Q: What does r²SCAN+rVV10 give for the reaction Hf-O + HCl → Hf-Cl + H-O of one molecule with one Hf-O bond in amorphous Hf2Si2O5N2 network (at one 2.24 Å bond picked for a low transition state, with the attacked Hf bonded to 3 O and 2 N, and the leaving O to 1 Si and 2 Hf at angles of 110° and 112° to the bond, in the product) (remark: a learned potential made the glass; other bonds change too; the molecule falls apart with no barrier; the attacked bond doesn't fully break)?
A: The net Bader charge of the hafnium atom under attack is 2.46 e, the Bader effective charge of the departing O atom is -1.48 e, the Bader charge of the molecule-derived Cl is -0.72 e and the Bader charge of the transferred hydrogen is 0.67 e.

Task: estimate the r²SCAN+rVV10 result for the reaction Hf-O + CH3OH → Hf-OCH3 + H-O of one molecule with one Hf-O bond in amorphous HfSiO4 (at one 2.19 Å bond picked as typical, with the attacked Hf bonded to 7 O, and the leaving O to 1 Si and 2 Hf at angles of 87° and 136° to the bond, with the molecule beside it, before it reacts) (remark: a learned potential made the glass; other bonds change too).
Answer: net Bader charge of the hafnium atom under attack 2.65 e, Bader effective charge of the departing O atom -1.52 e, Bader charge of the molecule-derived O -1.24 e and Bader charge of the transferred hydrogen 0.66 e

Task: estimate the r²SCAN+rVV10 result for the reaction Hf-O + NH3 → Hf-NH2 + H-O of one molecule with one Hf-O bond in amorphous HfAl2O5 (at one 1.96 Å bond picked for a low product, with the attacked Hf bonded to 6 O, and the leaving O to 2 Hf at an angle of 139° to the bond, before the molecule comes) (remark: a learned potential made the glass).
Answer: net Bader charge of the hafnium atom under attack 2.63 e and Bader effective charge of the departing O atom -1.24 e

Task: estimate the r²SCAN+rVV10 result for the reaction Hf-O + HF → Hf-F + H-O of one molecule with one Hf-O bond in amorphous La2Hf2O7 network (at one 2.03 Å bond picked for a low transition state, with the attacked Hf bonded to 6 O, and the leaving O to 1 Hf and 3 La at angles of 87°, 95° and 96° to the bond, in the product) (remark: a learned potential made the glass; other bonds change too; the molecule falls apart with no barrier; the attacked bond doesn't fully break).
Answer: net Bader charge of the hafnium atom under attack 2.62 e, Bader effective charge of the departing O atom -1.32 e, Bader charge of the molecule-derived F -0.82 e and Bader charge of the transferred hydrogen 0.59 e